Computed values

crystal	space group	system	theory	result
Sr2GaSnN	P2_1/m	119Sn Mössbauer spectroscopy	r²SCAN+rVV10	isomer shift against CaSnO3 or SnO2 (Sn) 1.90 mm/s; quadrupole splitting (Sn) -0.54 mm/s; field gradient Vzz (Sn) 6.45 ×10²¹ V/m²; field gradient's asymmetry (Sn) 0.18
Y3IrAl3SnSi	P-6	-	r2SCAN	unscreened plasma energy of free electrons 2.88 eV; least unscreened plasma energy over polarisations 2.73 eV; lowest plasmon 15.09 eV; sunlight absorbed by an opaque piece 52 %; daylight through a 10 nm film 22 %; width of hyperbolic range 0.00 eV
Mn2NiRhN	P4/mmm	-	r2SCAN	wavelength (dip in reflectance) 440 nm; reflectance (dip in reflectance) 49 %
Sr2RhIrO6	C2/m	-	HSE06	theoretical band gap 0.00 eV
Mn3OF8	P-1	-	r²SCAN+U	nearest neighbours (Mn–O) 1.73 Å; nearest neighbours (Mn–F) 1.81 Å
LaSb3	C2/m	-	r²SCAN+rVV10	mean Bader basin volume (La) 23.8 Å³; mean Bader basin volume (Sb) 32.0 Å³
Ca5Al2	Ibam	-	r2SCAN	bulk modulus 29 GPa
Sr3SbAs	P2_1/c	-	r²SCAN+rVV10	energy above hull 34 meV/atom; cohesive energy 3.61 eV/atom; density 4.35 g/cm³; formation energy with spin-orbit coupling -1.274 eV/atom
K2Sc2Sb2O	I4/mmm	-	r²SCAN+rVV10	nearest neighbours (Sc–O) 2.24 Å; nearest neighbours (Sc–Sb) 3.00 Å; nearest neighbours (K–O) 3.23 Å
MnSn4Se5	I4	-	r²SCAN+rVV10 shifted to the HSE06 gap	refractive index at long wavelengths 4.59; electronic permittivity 21.1; refractive index at 589 nm 5.46; birefringence at long wavelengths 0.204; birefringence at 589 nm 0.240; onset of direct absorption at 1 per μm 0.78 eV
C13H11ClCuN3	Cmc21	-	r²SCAN+rVV10	distance to the next valence band 0.15 eV
Ni2Zn2Ga	C2/m	-	r2SCAN	field gradient Vzz (Ni) -2.21 ×10²¹ V/m²; field gradient's asymmetry (Ni) 0.31; quadrupole coupling size (Ni) 8.64 MHz; highest NQR line (Ni) 4.39 MHz; field gradient Vzz (Zn) 1.49 ×10²¹ V/m²; field gradient's asymmetry (Zn) 0.56